DFT results

Crystal & Space group & Theory & Result \\
\hline
La6Sb4Te7 & Pmm2 & HSE & calculated minimum direct band gap 0.59 eV \\
K2NiI2Br2 & I4/mmm, #139 & r²SCAN linear response & magnon bandwidth from linear-response theory 171 meV; linear-response Curie–Weiss temperature ΘCW -548 K; spin-wave velocity (linear response) 93.4 km/s \\
Na3CuBe2As3 & P-62m, #189 & the learned potential PET-MAD, at its own relaxed structure and not DFT's & volume after relaxation with a machine learning potential 19.34 A^3/atom; E_f (MLIP energies, MLIP-relaxed geometries) -0.418 eV atom⁻¹; ML-potential decomposition energy (negative if stable, all structures relaxed with the same potential) 60 meV per atom \\
HgPt3O4 & Cmmm, #65 & r²SCAN & K0 170 GPa \\
LiHfZr3Cl4 & R-3m, #166 & r²SCAN+D4 & total magnetic moment per atom 0.00 μB/atom \\
Na2Be4CP2 & I4/mmm, #139 & r²SCAN & high-frequency dielectric constant ε∞ (r2SCAN) 7.25 \\
Hg5O4Cl2 & P-1, #2 & r²SCAN+D4 & E_latt 357.1 kJ mol⁻¹ \\
TaO2Br & Cmcm, #63 & r²SCAN & atomic volume 17.8 A^3/atom \\
CaAuSn & Pnma, #62 & r²SCAN & atomic volume 23.9 A^3/atom \\
BiSbS2F2 & P21 & r²SCAN+D4 & calculated density 5.70 g/cm3; decomposition energy ΔEd (compound minus competing phases) 88 meV per atom \\
Li3FeP2 & Pn-3m, #224 & r²SCAN & atomic volume 14.9 A^3/atom \\
PdAs2O6 & P-31m, #162 & r²SCAN & calculated minimum direct band gap 1.98 eV \\
Ca2EuMg2 & P4_2/mnm, #136 & GGA-PBE & total magnetic moment per atom 0.00 μB/atom \\
LuPt2In & C2/m, #12 & r²SCAN & total magnetic moment per atom 0.00 μB/atom \\
Cs2KYBr6 & Fm-3m & HSE & calculated electronic band gap 5.59 eV \\
BaSi(BO3)2 & R-3c, #167 & HSE & calculated minimum direct band gap 6.76 eV \\